Calculated properties

compound & case & method & remark & total adsorption energy of the two co-adsorbed reactants (negative for exothermic adsorption) [eV] & energy of the separated products relative to the separated reactants [eV] & reaction energy from separated reactants to adsorbed products [eV] \\
\hline
dehydroxylated α-quartz SiO$_{2}$(0001) with siloxane bridges & etch step (*O)2SiF2 + HF(g) + NH3(g) → (*O)SiF3 + *OH + NH3(g) (HF breaking the Si-O back bond, with NH3 as the proton's relay; once the site has reacted with 2 HF), 1.44 nm² slab model & HSE06-D3(BJ)//r²SCAN+rVV10 with a ωB97M-V cluster correction & not checked against measurements & -1.00 & -0.27 & -0.99 \\